Computed values

formula & space group & method & result \\
\hline
Zr3Ni & Cmcm & r2SCAN & per-atom electron population of the occupied Zr(4d) states 3.1; occupied Zr 4d band center relative to the Fermi level -1.61 eV; per-atom electron population of the occupied Ni(3d) states 8.8; occupied Ni 3d band center relative to the Fermi level -2.58 eV \\
SrSnGe & P63/mmc & r2SCAN & per-atom electron population of the occupied Ge(4p) states 3.2; occupied Ge 4p band center relative to the Fermi level -3.26 eV \\
CaMgBi & I4/mmm & r²SCAN+rVV10 & per-atom electron population of the occupied Bi(6s) states 1.8; occupied Bi 6s band center relative to the Fermi level -11.20 eV; per-atom electron population of the occupied Bi(6p) states 4.9; occupied Bi 6p band center relative to the Fermi level -2.63 eV \\
AgZr2S4 & Fd-3m & r2SCAN & per-atom electron population of the occupied Ag(4d) states 9.8; occupied Ag 4d band center relative to the Fermi level -4.64 eV; per-atom electron population of the occupied Zr(4d) states 2.7; per-atom electron population of the occupied S(3p) states 4.7; occupied S 3p band center relative to the Fermi level -4.41 eV \\
ReH6Cl12 & P-1 & r²SCAN+rVV10 & per-atom electron population of the occupied Re(5d) states 4.7; occupied Re 5d band centre relative to the VBM -4.63 eV; per-atom electron population of the occupied H(1s) states 0.4; occupied H 1s band centre relative to the VBM -5.86 eV; per-atom electron population of the occupied Cl(3p) states 5.3; occupied Cl 3p band centre relative to the VBM -2.76 eV \\
Dy2Pd2In & P4/mbm & r2SCAN & per-atom electron population of the occupied Dy(5d) states 2.0; occupied Dy 5d band center relative to the Fermi level -2.48 eV; per-atom electron population of the occupied Pd(4d) states 9.3; occupied Pd 4d band center relative to the Fermi level -3.45 eV; per-atom electron population of the occupied In(5s) states 1.2; occupied In 5s band center relative to the Fermi level -5.68 eV \\
TlCrTiCl6 & C2/c & r²SCAN+U+rVV10 & per-atom electron population of the occupied Tl(6s) states 2.0; occupied Tl 6s band centre relative to the VBM -4.41 eV; per-atom electron population of the occupied Tl(6p) states 0.7; per-atom electron population of the occupied Cr(3d) states 4.6; occupied Cr 3d band centre relative to the VBM -1.97 eV; per-atom electron population of the occupied Ti(3d) states 2.4 \\
RbCrUO6 & P2_1/c & r²SCAN+U & per-atom electron population of the occupied Rb(4p) states 6.0; occupied Rb 4p band centre relative to the VBM -9.14 eV; per-atom electron population of the occupied Cr(3d) states 3.9; occupied Cr 3d band centre relative to the VBM -4.00 eV; per-atom electron population of the occupied U(6d) states 1.7; occupied U 6d band centre relative to the VBM -3.84 eV \\
Nb3Rh & Fm-3m & r2SCAN & per-atom electron population of the occupied Nb(4d) states 4.2; occupied Nb 4d band center relative to the Fermi level -2.39 eV; per-atom electron population of the occupied Rh(4d) states 8.1; occupied Rh 4d band center relative to the Fermi level -3.58 eV \\
C19H12F4I2O2S & P-1 & r²SCAN+rVV10 & per-atom electron population of the occupied S(3p) states 2.7; occupied S 3p band centre relative to the VBM -5.01 eV; per-atom electron population of the occupied I(5p) states 4.8; occupied I 5p band centre relative to the VBM -2.08 eV; per-atom electron population of the occupied F(2p) states 5.2; occupied F 2p band centre relative to the VBM -6.76 eV \\
Y2Si & P-62m & r2SCAN & per-atom electron population of the occupied Y(4d) states 2.1; occupied Y 4d band center relative to the Fermi level -1.75 eV; per-atom electron population of the occupied Si(3p) states 3.2; occupied Si 3p band center relative to the Fermi level -2.16 eV \\
Mg4RhAu & C2/m & r2SCAN & per-atom electron population of the occupied Rh(4d) states 9.0; occupied Rh 4d band center relative to the Fermi level -2.16 eV; per-atom electron population of the occupied Au(5d) states 9.8; occupied Au 5d band center relative to the Fermi level -5.21 eV \\
BeIBr & Ima2 & r²SCAN+rVV10 & per-atom electron population of the occupied I(5p) states 5.1; occupied I 5p band centre relative to the VBM -1.34 eV; per-atom electron population of the occupied Br(4p) states 5.2; occupied Br 4p band centre relative to the VBM -2.47 eV \\
Sr2Pd4Ge3Si & P-4m2 & r2SCAN & per-atom electron population of the occupied Pd(4d) states 9.3; occupied Pd 4d band center relative to the Fermi level -3.63 eV; per-atom electron population of the occupied Ge(4s) states 1.5; occupied Ge 4s band center relative to the Fermi level -8.74 eV; per-atom electron population of the occupied Ge(4p) states 3.0; occupied Ge 4p band center relative to the Fermi level -3.01 eV \\
Fr5HF4 & I4/m & r²SCAN+rVV10 & per-atom electron population of the occupied H(1s) states 1.6; occupied H 1s band centre relative to the VBM -0.40 eV; per-atom electron population of the occupied F(2p) states 5.8; occupied F 2p band centre relative to the VBM -3.18 eV \\
C8H16CuIN2 & C222_1 & r²SCAN+rVV10 & per-atom electron population of the occupied C(2p) states 2.8; occupied C 2p band centre relative to the VBM -6.35 eV; per-atom electron population of the occupied I(5p) states 5.5; occupied I 5p band centre relative to the VBM -2.71 eV \\
YNi3Zn2 & Cmmm & r2SCAN & per-atom electron population of the occupied Y(4d) states 2.4; occupied Y 4d band center relative to the Fermi level -2.66 eV; per-atom electron population of the occupied Ni(3d) states 9.0; occupied Ni 3d band center relative to the Fermi level -1.80 eV; per-atom electron population of the occupied Zn(3d) states 9.9; occupied Zn 3d band center relative to the Fermi level -7.47 eV \\
Y2Ni4PdGa3 & P-4m2 & r2SCAN & per-atom electron population of the occupied Ga(4s) states 1.3; occupied Ga 4s band center relative to the Fermi level -7.00 eV; per-atom electron population of the occupied Ga(4p) states 2.4; occupied Ga 4p band center relative to the Fermi level -3.05 eV \\
K3Zn2HF6 & I4/mmm & r2SCAN & per-atom electron population of the occupied K(3p) states 6.0; occupied K 3p band centre relative to the VBM -11.81 eV; per-atom electron population of the occupied Zn(3d) states 10; occupied Zn 3d band centre relative to the VBM -4.44 eV; per-atom electron population of the occupied H(1s) states 1.6; occupied H 1s band centre relative to the VBM -2.46 eV \\
K2TaO3F & I4mm & r2SCAN & per-atom electron population of the occupied F(2p) states 5.7; occupied F 2p band centre relative to the VBM -3.56 eV \\
PdCuAuGa & Pmmm & r2SCAN & per-atom electron population of the occupied Pd(4d) states 9.4; occupied Pd 4d band center relative to the Fermi level -3.44 eV; per-atom electron population of the occupied Cu(3d) states 9.8; occupied Cu 3d band center relative to the Fermi level -2.84 eV; per-atom electron population of the occupied Au(5d) states 9.6; occupied Au 5d band center relative to the Fermi level -5.40 eV \\
Bi3O2(PO4)2 & P-1 & r2SCAN & per-atom electron population of the occupied O(2p) states 5.0; occupied O 2p band center relative to the Fermi level -2.67 eV \\
Cu2HgSnTeS3 & Cm & r2SCAN & per-atom electron population of the occupied Sn(5p) states 2.0; per-atom electron population of the occupied Te(5s) states 1.8; occupied Te 5s band center relative to the Fermi level -11.76 eV; per-atom electron population of the occupied Te(5p) states 4.6; occupied Te 5p band center relative to the Fermi level -3.15 eV; per-atom electron population of the occupied S(3p) states 4.8 \\
CsP7 & Pbcm & r²SCAN+rVV10 & per-atom electron population of the occupied Cs(5p) states 6.0; occupied Cs 5p band centre relative to the VBM -8.83 eV; per-atom electron population of the occupied P(3p) states 3.4; occupied P 3p band centre relative to the VBM -3.99 eV \\